First-principles data

Compound  Space group  System  Method  Remark  Result
a-In-Ga-O (cation ratio In:Ga = 1:5)  -  Ga atom (neighbours O at 1.86, 1.89 and 1.89 Å; nearest metal Ga at 2.86 Å; 1.94 Å from the defect) with the most spin in its sphere at an O vacancy holding one H (charge 0; as H on metal; the missing O was bonded to 3 Ga; nearest metals Ga at 1.9 Å, Ga at 1.9 Å, Ga at 2.0 Å, Ga at 3.1 Å and Ga at 3.6 Å)  LAK on r2SCAN geometries  a learned potential made the glass; this form is never the stable one in HSE06  net s spin on the atom (in its PAW sphere) 0.204 electrons; net p spin on the atom (in its PAW sphere) 0.151 electrons; net d spin on the atom (in its PAW sphere) -0.007 electrons
gas-phase reaction Si(CH3)3(N(C(CH3)(NCH3))(CH3)) → Si(CH3)3(NC(CH3)(NCH3)) + CH3  -  -  PBE0-D3(BJ)  not checked against measurements; a species has a lower, rearranged form  reaction enthalpy at 298 K 326.4 kJ/mol; reaction entropy at 298 K and 1 bar 182 J/(mol K)
pristine copper (111) substrate  -  surface Cu atom (bonded to 9 Cu, and to 2 C of the adsorbate; 0.2 Å above the adsorbate-free surface's top heavy atom) beside intact adsorbed C2H4, adsorbed at an areal density of 1.14/nm²  r2SCAN+rVV10  -  shortest bond length Cu-Cu 2.54 Å; longest bond length Cu-Cu 2.62 Å; bond length Cu-C (to the adsorbate) 2.19 Å
amorphous SiO2 capped with amorphous Al2O3  -  O atom (bonded to 2 Si at 1.62 to 1.63 Å with an angle of 135°; 6.1 Å into the amorphous SiO2 from the interface) in a stack  r2SCAN ΔSCF on HSE06 geometries  atoms' shifts narrowly missed their lab check; one small model of the interface; includes this model's interface dipole  core-level O 1s binding-energy shift (relative to the mean line inside the amorphous Al2O3) 0.69 eV
hexagonal MoTe2  -  Cl-on-Te substitution, at the chemical-potential limit giving the lowest formation energy, Δμ(Cl) = -1.7 eV, Δμ(Te) = -0.35 eV (elemental references)  r2SCAN+rVV10 with HSE06 band edges  the defect may not keep this charge in a larger cell; not checked against measurements  formation energy with Fermi level at valence band top (charge -1) 2.76 eV
AlN  -  Pb-on-Al substitution, defect charge -1, concentration 1e20 cm⁻³, carrier-phonon scattering not included  HSE06 (partly with r2SCAN force constants) + T-matrix and Boltzmann transport  the same calculation in r2SCAN missed its lab check on dopants that give free carriers; the defect's scattering is probably a little low  mean phonon-defect scattering rate from the force-constant change alone (2 THz) 1.7 ns⁻¹; mean phonon-defect scattering rate from the force-constant change alone (3 THz) 17 ns⁻¹; mean phonon-defect scattering rate from the force-constant change alone (4 THz) 190 ns⁻¹; mean phonon-defect scattering rate from the force-constant change alone (6 THz) 140 ns⁻¹; mean phonon-defect scattering rate from the force-constant change alone (8 THz) 120 ns⁻¹; mean phonon-defect scattering rate from the force-constant change alone (12 THz) 89 ns⁻¹
(0001) face of beta-Si3N4 carrying 6.0 NH2 and 6.0 NH groups per square nanometer  -  etch step (*N)2(*NH)Ge(NH2) + HF(g) → (*N)2(*NH)GeF + NH3(g) (HF replacing NH2; Ge in place of the reacting Si atom), in-plane cell area of 1.50 nm²  r2SCAN+rVV10  this method missed its lab check on barriers; a higher saddle may lie on the way; the saddle covers only a later part of the step; the saddle covers only part of the step  reverse barrier (from the adsorbed products) 1.09 eV
the reaction Ni(tmeda)Cl2* → Ni(tmeda)Cl* + Cl* on Ni/Si-terminated NiSi(111)  -  tmeda: tetramethylethylenediamine  RPBE//rev-vdW-DF2  this method puts whole depositions too far uphill; may be bound too weakly, as this method favours another spin  reaction energy (each species adsorbed separately) -1.81 eV
adlayer of EtCp on Si-terminated CoSi2(111)  -  A = 1.12 nm²  r2SCAN+rVV10//rev-vdW-DF2  not checked against measurements; a forced packing, past saturation  mean formation energy per adsorbate (5.4 per nm², against CH4(g) and H2(g)) 8.23 eV
the aqueous cleavage of the Sc-O bond of Sc(OH)F(H2O)-OSc(OH)2(H2O) (a cluster model of Sc2O3) by H3PO4  -  3 further explicit waters, etchant at 1 mol/L, a path on which the metal first binds the new group  PBE0-D3(BJ)/SMD//B3LYP-D4  this method missed its lab check; rough, as its top isn't a saddle; the metal has fewer neighbors than in many solids, so may react far more easily than its film; the metal may hold too few waters; ωB97M-V's barriers on metals are below measured ones; forms with a further bridge, which can be much lower, were left out  Gibbs energy barrier at 25 °C (largest rise from the reactants or any minimum reached first) 23.5 kJ/mol; log10 of the Eyring rate per bond in s⁻¹ (25 °C, 1 mol/L of etchant) 8.7
amorphous InGaZnO4  -  Ga atom (neighbours O at 1.85, 1.85 and 1.87 Å; H at 1.61 Å; nearest metal Zn at 2.93 Å; 1.61 Å from the defect) at an O vacancy holding one H (charge -1; as H on metal; the missing O was bonded to 1 Ga and 2 Zn; nearest metals Ga at 1.7 Å, Zn at 1.9 Å, Zn at 2.1 Å, Ga at 3.2 Å and Ga at 3.6 Å)  r²SCAN  such values missed their lab check; a learned potential made the glass; it may ionize in a larger cell; metals trap two of the electrons, and in HSE06 such forms are almost never as stable as charge +1  quadrupole coupling C_Q of ⁷¹Ga -8.5 MHz; field-gradient asymmetry η 0.58
CsCl-type AuLu  -  r2SCAN-optimized geometry  PBEsol  -  ballistic conductance per area (across the (001) plane) 0.591 ×10¹⁵ S/m²; ballistic conductance per area (across the (110) plane) 0.661 ×10¹⁵ S/m²; ballistic conductance per area (across the (111) plane) 0.692 ×10¹⁵ S/m²
dissociation of adsorbed CH3OH into adsorbed CH3O and H on Co(0001)  -  -  optB88-vdW//rev-vdW-DF2  the same calculation in rev-vdW-DF2 missed its lab check  activation barrier from the adsorbed reactant 0.85 eV; energy of the transition state relative to the gas-phase reactant 0.23 eV
AlCl adsorbed on Al/Sc-terminated Al3Sc(111)  -  -  r2SCAN+rVV10//rev-vdW-DF2  the same calculation in rev-vdW-DF2 missed its lab check on binding energies  harmonic free energy of adsorption at 10 Pa (200 °C) -1.35 eV; harmonic free energy of adsorption at 10 Pa (300 °C) -1.12 eV; harmonic free energy of adsorption at 10 Pa (400 °C) -0.89 eV
quartz (O2Si)  No. 154  Au-on-Si substitution, spin magnetic moments of 0 and 1 μB in charge states -1 and -2, respectively  HISS  a lower electronic state was found; one vibration describes it poorly; such values missed their lab check  Huang Rhys factor (charge -1, from the geometry of charge -2) 110; effective phonon energy (charge -1, along the -1/-2 configuration coordinate) 19 meV; Huang Rhys factor (charge -2, from the geometry of charge -1) 110; effective phonon energy (charge -2, along the -1/-2 configuration coordinate) 18 meV; emission width at 0 K (hole capture at charge -2) 0.51 eV
the Σ51 (551)[1-10] symmetric tilt grain boundary in CsCl-type NiAl  -  -  r²SCAN  may depend on the cell's size  shortest Al-Al distance 2.48 Å; shortest Al-Ni distance 2.29 Å; shortest Ni-Ni distance 2.31 Å
[RuF2(OH)3(H2O)]⁻(aq)  -  spin-1 octahedral complex  ωB97M-V/SMD//B3LYP-D4 with no outer waters  -  intrinsic atomic orbital charge on Ru 1.73 e; mean intrinsic atomic orbital charge per F ligand -0.70 e; mean intrinsic atomic orbital charge per hydroxide ligand -0.50 e; intrinsic atomic orbital charge on the water ligand 0.16 e; intrinsic atomic orbital charge on the most positive H 0.439 e; spin population on Ru 1.65
adatom on Ru(0001)  -  reaction RuCl2* + CO(g) → RuCl2(CO)* at the added Ru atom (originally bonded to 3 Ru), cell area 1.57 nm²  rev-vdW-DF2//r2SCAN+rVV10  not checked against measurements; a state may be metastable; its electronic state is in doubt  reaction energy of the ligand's uptake -1.64 eV
amorphous mixed oxide of indium, gallium and zinc in the atomic proportions 1:1:4  -  48 Zn atoms, quenched sample no. 4, free of defects  r²SCAN  such values missed their lab check; a learned potential made the glass  mean size of the quadrupole coupling C_Q of ⁶⁷Zn (over all) 21.4 MHz; mean size of the quadrupole coupling C_Q of ⁶⁷Zn (over the 42 bonded to 4 O) 21.2 MHz; mean size of the quadrupole coupling C_Q of ⁶⁷Zn (over the 6 bonded to 5 O) 22.6 MHz
H interstitial in amorphous Ga-Zn-O (Ga:Zn = 5:1)  -  mean over O[2Ga+1Zn] environments  r²SCAN  a learned potential made the glass; not checked against measurements  energy relative to the average O site (charge +1) -0.10 eV
Ag  No. 225  substitutional S atom  r²SCAN  -  relaxation volume (216-site supercell) 1.8 Å³; distance from the defect atom to the nearest Ag atom 2.92 Å; Bader charge of the S defect atom -0.69 e
bilayer of WSSe (S-W-Se from the bottom) on MoSSe (Se-Mo-S from the bottom) in AbA CbC stacking  -  sites labeled bottom to top, uppercase for anions and lowercase for cations, strained to the same lattice parameter  rev-vdW-DF2  not checked against measurements  valence band maximum relative to the vacuum above -4.795 eV; conduction band minimum relative to the vacuum above -3.846 eV
HfO2 (Pca2₁) doped with C at 3.12% of the cation sublattice  -  cell and ions relaxed to zero stress, single Hf31CO64 SQS cell, single-domain state, 1 along the long axis, 3 along P measured from the fluorite phase  HSE06  not checked against measurements  piezoelectric constant e33 -0.99 C/m²; piezoelectric constant e31 -1.72 C/m²; piezoelectric constant e32 -1.28 C/m²; piezoelectric constant e15 -0.30 C/m²; piezoelectric constant e24 0.43 C/m²
gas-phase formation of TiH(CH3)Cl2 and AlH2Cl from Ti(CH3)Cl3 and AlH3 via ligand exchange  -  -  collision-limit rate theory on PBE0-D3(BJ)//ωB97X-D3(BJ)  not checked against measurements; no saddle was found, and the real rate may be far lower  log10 of an upper bound on the rate constant in cm³ molecule⁻¹ s⁻¹ (100 °C, high-pressure limit) -12.1; log10 of an upper bound on the rate constant in cm³ molecule⁻¹ s⁻¹ (200 °C, high-pressure limit) -11.2; log10 of an upper bound on the rate constant in cm³ molecule⁻¹ s⁻¹ (300 °C, high-pressure limit) -10.6; log10 of an upper bound on the rate constant in cm³ molecule⁻¹ s⁻¹ (400 °C, high-pressure limit) -10.1